Calculated properties

With LDA, we obtain for HfTa3Se5O3 (Pmm2) (remark: doubtful: it includes the strain energy of another functional's geometry) an energy relative to the composition-weighted average of HfTa3O8 and HfTa3Se8 in their Pmmm forms of 94.72 meV per atom.